Calculations on La2CuZnSi2 in P-6m2, #187 with r²SCAN (remark: doubtful: two programs disagree under PBEsol) yield an ωp ∥ c of 0.862 eV and a ρ0 × λ (∥ c) of 120.2 10⁻¹⁶ Ω m².
Calculations on PtAu2 in C2/m (-2.4% uniaxial strain along [100]) with r²SCAN yield a d_max from Au to its first coordination shell of 2.941 Å and an average lateral strain of 1.300 %.
With GGA-PBEsol, we obtain for CdHOBr in P6_3mc, #186 a min. optical phonon freq. at Γ (imag. as negative) of 26.49 cm⁻¹, a mean high-frequency relative permittivity of 4.308, a long-wavelength refractive index n∞ averaged over polarisation directions of 2.076 and an optical anisotropy Δn (ne − no) of -0.103.
With HSE06+D3(BJ), we obtain for Sn2SiS3Se3 in P3m1, #156 a cell volume per atom of 21.6 Å^3/atom.
With GGA-PBEsol, we obtain for Zr2RuSi2 in Immm, #71 (remark: without LO-TO splitting) an ω_max(Γ) of 445 cm⁻¹.
With r²SCAN, we obtain for tetragonal LaVO4 an enthalpy of formation of -3.33 eV/atom.
Calculations on MgCd3Se2Te2 in Amm2 with HSE12 yield a cell volume per atom of 31.4 Å^3/atom.
Calculations on WMnFeAl in F-43m, #216 with r²SCAN yield an enthalpy of formation of -0.10 eV/atom.
Calculations on MgAl2Si2 in P-3m1, #164 with GGA-PBEsol yield an electrical resistivity at 300 K of 46.0 μΩ-cm.
With r2SCAN-L, we obtain for Ca6Al2O in C2/m, #12 a DOS near EF (about ±0.2 eV) of 0.831 states/eV per atom.
Calculations on CdHgZn2Te3Se in Cm with HSE yield a calculated electronic band gap of 1.13 eV.
With mBEEF, we obtain for Pb2Sn2S3Te in Pmmm, #47 a cell volume per atom of 27.5 Å^3/atom.